At the HSE level, ordered Ba0.5Sr0.5ZrO3 (Imm2) (remark: doubtful: it includes the strain energy of another functional's geometry) shows an energy of mixing from SrZrO3 and BaZrO3 in the Imma structure of 10.24 meV/atom.